When PdSSi in #29 is calculated with r2SCAN, the electron effective mass is 0.19 electron masses.